Simulation summary

| Crystal | System | Theory | Remark | Standard Gibbs free energy change at 25 °C [kJ/mol] |
|---|---|---|---|---|
| aqueous conversion of [Hf(C2H3O2)(OH)2(H2O)4]⁺ (distorted dodecahedral, singlet, ligand bound by 2 carboxyl O) to [Hf(C2H3O2)(OH)2(H2O)2]⁺ (octahedral, singlet, ligand bound by 2 carboxyl O) | balanced by liquid water; ligand, in any protonation state: acetate | ωB97M-V/SMD//B3LYP-D4 with no outer waters | not checked against measurements | 5.2 |
| aqueous conversion of [Zr(H3SiO4)2(H2O)6]²⁺ (square antiprismatic, singlet, ligand bound by 2 O, protonated at O ×6) to [Zr(H3SiO4)2(H2O)5]²⁺ (pentagonal bipyramidal, singlet, ligand bound by 2 O, protonated at O ×6) | balanced by liquid water; ligand, in any protonation state: silicate | ωB97M-V/SMD//B3LYP-D4 with 12 explicit outer waters and a learned potential's vibrations | not checked against measurements; unsure by about 10 kJ/mol | 38.0 |